Calculated properties

hybrid DFT (HSE06) gives monoclinic Ag1 Te3 Tl1 (space group #15) a theoretical least direct gap of 1.30 eV.

r2SCAN+rVV10 predicts that the cubic Ba6 O8 Zr1 (511) surface (space group #225) has a surface energy of 0.77 J/m2.

DFT (r2SCAN) gives the (110) surface of CaNb2O(P4O13)(P2O7) (space group C2/m) an ionization potential of 8.38 eV.

DFT (r2SCAN) predicts that tetragonal As2 Sc1 Zr1 (space group #141) has a magnetic moment of 0.00 μB/atom.

r2SCAN+rVV10 predicts that Ba2YGaTe5 (space group Cmc21) has a formation energy of -1.55 eV/atom.

DFT (r2SCAN) predicts that tetragonal Ba4 La1 O5 (space group #79) has a phonon-limited resistivity at 300 K along the best direction in r2SCAN, with any correction for spin-orbit coupling of 43.13 μΩ cm.

DFT (r2SCAN) gives rhombohedral Gd4 S3 Si1 (space group #166) a theoretical band gap of 0.00 eV.

r2SCAN+rVV10 predicts that monoclinic arsenic(II) sulfide (As4S4) (space group #15) has a formation energy of -0.16 eV/atom. In the lab, it shows a formation enthalpy of -31 kJ/mol for AsS (β, 298.15 K).